DFT results

We ran r²SCAN on Fe2CoNi2Ir7 (Cmmm) (1 + 1 superlattice) and found that its electronic DOS in a window of about ±0.4 eV centered on the Fermi energy is 0.976 states/eV per atom, its spin polarization P close to the Fermi level is -3.24 % and its maximum site-projected spin moment is 3.204 μB. When cubic Cr2P (#225) is calculated with GGA-PBEsol, the E_f is -0.09 eV per atom.